First-principles data

amorphous InGaZnO4, O atom (bonded to 2 In and 2 Ga; 3.84 Å from the defect) at interstitial H (charge -1; as a hydroxyl; nearest metals Zn at 2.6 Å, Zn at 2.7 Å, In at 2.7 Å, In at 2.9 Å and Zn at 3.4 Å) / r²SCAN (remark: not checked against measurements; a learned potential made the glass; it may ionize in a larger cell; metals trap two of the electrons, and in HSE06 such forms are almost never as stable as charge +1; without the cell's charged background, about 0.2 eV higher per unit of positive charge; with the core hole its sign may differ) / ΔEB(O 1s, initial state) with respect to the pristine-film O average -0.35 eV / initial-state O 1s core-level binding energy shift relative to the same atom in the defect-free structure 0.00 eV
amorphous In-Ga oxide (In:Ga = 3:1), O atom (of a hydroxyl; neighbours Ga at 2.12 Å (which has 5 O), In at 2.23 Å (5 O), In at 2.25 Å (5 O); H at 0.989 Å; 0.99 Å from the defect) at interstitial H (charge +1; as a hydroxyl; nearest metals In at 2.4 Å, Ga at 2.6 Å, In at 2.7 Å, In at 2.9 Å and Ga at 3.2 Å) / r²SCAN (remark: not checked against measurements; a learned potential made the glass; without the cell's charged background, about 0.2 eV higher per unit of positive charge; with the core hole its sign may differ) / ΔEB(O 1s, initial state) with respect to the pristine-film O average 1.65 eV / initial-state O 1s core-level binding energy shift relative to the same atom in the defect-free structure 1.69 eV
a-In-Zn-O (cation ratio In:Zn = 1:1), O atom (bonded to 1 In and 3 Zn; 3.24 Å from the defect) at interstitial H (charge -1; as a hydroxyl; nearest metals Zn at 2.2 Å, Zn at 2.4 Å, In at 2.6 Å, In at 2.6 Å and In at 2.7 Å) / r²SCAN (remark: not checked against measurements; a learned potential made the glass; metals trap two of the electrons, and in HSE06 such forms are almost never as stable as charge +1; includes a lasting rearrangement of the glass; without the cell's charged background, about 0.2 eV higher per unit of positive charge; with the core hole its sign may differ) / ΔEB(O 1s, initial state) with respect to the pristine-film O average -0.07 eV / initial-state O 1s core-level binding energy shift relative to the same atom in the defect-free structure -0.12 eV
amorphous Ga2O3, O atom (bonded to 3 Ga; 3.11 Å from the defect) at an O vacancy holding one H (charge +1; as H on metal; the missing O was bonded to 3 Ga; nearest metals Ga at 1.8 Å, Ga at 1.8 Å, Ga at 2.6 Å, Ga at 3.1 Å and Ga at 3.4 Å) / r²SCAN (remark: not checked against measurements; a learned potential made the glass; without the cell's charged background, about 0.2 eV higher per unit of positive charge; with the core hole its sign may differ) / ΔEB(O 1s, initial state) with respect to the pristine-film O average 0.20 eV / initial-state O 1s core-level binding energy shift relative to the same atom in the defect-free structure 0.07 eV
a-In–Ga–Zn–O with cation ratio In:Ga:Zn = 1:1:4, O atom (bonded to 1 In, 1 Ga and 2 Zn; 3.20 Å from the defect) at interstitial H (charge -1; as H on metal; nearest metals Zn at 1.6 Å, Zn at 1.7 Å, Zn at 2.9 Å, Ga at 3.2 Å and In at 3.5 Å) / r²SCAN (remark: not checked against measurements; a learned potential made the glass; usually not the lowest form at this charge; includes a lasting rearrangement of the glass; without the cell's charged background, about 0.2 eV higher per unit of positive charge; with the core hole its sign may differ) / ΔEB(O 1s, initial state) with respect to the pristine-film O average 0.74 eV / initial-state O 1s core-level binding energy shift relative to the same atom in the defect-free structure 0.01 eV
a-In–Ga–Zn–O with cation ratio In:Ga:Zn = 2:1:1, O atom (bonded to 2 In and 2 Zn; 3.80 Å from the defect) at an O vacancy (charge +2; the missing O was bonded to 2 Ga and 1 Zn; nearest metals Zn at 2.0 Å, Ga at 2.2 Å, Ga at 2.3 Å, Ga at 2.5 Å and Ga at 3.3 Å) / r²SCAN (remark: not checked against measurements; a learned potential made the glass; without the cell's charged background, about 0.2 eV higher per unit of positive charge; with the core hole its sign may differ) / ΔEB(O 1s, initial state) with respect to the pristine-film O average 0.22 eV / initial-state O 1s core-level binding energy shift relative to the same atom in the defect-free structure 0.00 eV
a-In–Ga–Zn–O with cation ratio In:Ga:Zn = 3:1:2, O atom (bonded to 3 In and 1 Ga; 3.84 Å from the defect) at interstitial H (charge -1; as a hydroxyl; nearest metals Zn at 2.2 Å, In at 2.4 Å, In at 2.6 Å, In at 2.7 Å and Ga at 3.0 Å) / r²SCAN (remark: not checked against measurements; a learned potential made the glass; metals trap two of the electrons, and in HSE06 such forms are almost never as stable as charge +1; without the cell's charged background, about 0.2 eV higher per unit of positive charge; with the core hole its sign may differ) / ΔEB(O 1s, initial state) with respect to the pristine-film O average -0.09 eV / initial-state O 1s core-level binding energy shift relative to the same atom in the defect-free structure -0.46 eV
a-In–Ga–Zn–O with cation ratio In:Ga:Zn = 4:1:1, O atom (bonded to 1 In, 1 Ga and 2 Zn; to 1 In, 1 Ga and 1 Zn without the defect; 3.55 Å from the defect) at an O vacancy holding one H (charge -1; as H on metal; the missing O was bonded to 2 In and 1 Ga; nearest metals In at 1.7 Å, In at 1.8 Å, In at 2.1 Å, In at 3.0 Å and In at 3.6 Å) / r²SCAN (remark: not checked against measurements; a learned potential made the glass; it may ionize in a larger cell; metals trap two of the electrons, and in HSE06 such forms are almost never as stable as charge +1; without the cell's charged background, about 0.2 eV higher per unit of positive charge; with the core hole its sign may differ) / ΔEB(O 1s, initial state) with respect to the pristine-film O average 0.19 eV / initial-state O 1s core-level binding energy shift relative to the same atom in the defect-free structure -0.10 eV